IBrCl (space group P1); HSE06; calculated least direct gap: 2.40 eV; calculated band gap with spin-orbit coupling: 2.19 eV; calculated least direct gap with spin-orbit coupling: 2.19 eV